| Formula | System | Theory | Remark | Standard deviation of the initial-state In 1s core-level shift across atoms [eV] | Lowest In 1s binding energy relative to the mean over In atoms (initial state) [eV] | Maximum initial-state In 1s binding-energy shift relative to the mean over these atoms [eV] |
|---|---|---|---|---|---|---|
| amorphous In-Ga oxide (In:Ga = 2:1) | 48 In atoms, defect-free, quenched sample 4 | r²SCAN | not checked against measurements; a learned potential made the glass | 0.26 | -0.55 | 0.57 |